According to r²SCAN+rVV10, Ba5Se4S (space group Immm) has an energy above hull of 4 meV/atom, a cohesive energy of 4.90 eV/atom and a density of 4.86 g/cm³.